MgCuO2 (I41/amd) by DFT (LDA) => formation enthalpy -1.92 eV/atom
Ge5Si7 (R3) by MACE-MPA-0 (machine-learned potential) => C44 41.82 GPa
NbVC2 (R-3m) by PET-MAD-S 1.6 (machine-learned potential) => average volume per atom 10.2 Å^3/atom
ordered PbSe0.5Te0.5 (P4mm), (110) slab, d_slab = 6.3 Å by DFT (LDA) => ionisation energy 4.75 eV
SiAs (silicon arsenide), atomically thin sheet by WC => harmonic average of the effective mass of holes over crystal directions 1.008 m_0
hcp cadmium (P6_3/mmc), (0001) slab, d_slab = 15.9 Å by RPBE => surface formation energy 0.12 J m-2; vs experimental value: Cd (phase not stated): mean surface energy 0.67 J/m² (573 K)
Sc3YAl2N6 (Cm) by DFT (r2SCAN) => calculated largest gap near EF 2.731 eV, calculated HOMO-LUMO gap 2.731 eV
α-cristobalite germanium dioxide (P4_12_12), (001) slab, d_slab = 7.3 Å by revPBE (remark: doubtful: it includes the strain energy of another functional's geometry) => surface formation energy 1.30 J m-2
RhTi (P-6m2), (11-20) slab, d_slab = 8.6 Å by DFT-PBEsol => density of electronic states g(E) within roughly 0.2 eV on either side of the Fermi level 1.416 states/eV per atom
Ti3CN2 (C2/m), V(C) (q = 0) center, 30 atoms/cell by DFT-PBE => density of electronic states g(E) within roughly 0.4 eV on either side of the Fermi level 0.352 states/eV per atom
SnIn (P6_3/mmc), (10-10) slab, d_slab = 12.0 Å by DFT-PBE => E_vac − EF 3.93 eV
GeSiO4 (Cmmm), (010) surface, 6.1 Å film by DFT-PBEsol => surface formation energy 0.91 J m-2